DFT results

[r2SCAN meta-GGA] ZrTi5S8 (Cmmm), -1.5% uniaxial strain along [001]: a-axis length = 7.062 Å, b = 9.750 Å, lattice parameter c = 6.931 Å, ρ_calc = 4.085 g/cc, average nearest-neighbour interatomic distance = 2.450 Å, shortest Ti–neighbor distance in the first coordination shell = 2.422 Å
[GGA-PBEsol] tetragonal HgZn4S3Se2 (I-4m2, no. 119): formation energy from the elements = -0.6 eV/atom
[PET-OMat-S (machine-learned potential)] rhombohedral Pb2Zn5S5Se2 (R3m, no. 160): formation energy from the elements = -0.6 eV/atom
[r2SCAN meta-GGA] tetragonal europium cobalt phosphide (EuCo4P3) (P4/mmm, no. 123), +1% biaxial strain in the (001) plane: density of electronic states g(E) within roughly 0.2 eV on either side of the Fermi level = 0.492 states/eV per atom, degree of spin polarisation around EF = 19.14 %, largest atomic spin magnetic moment = 6.783 μ_B, E(ε) − E(0) = 2.666 meV per atom, average in-plane stress (tensile positive) = 3.093 GPa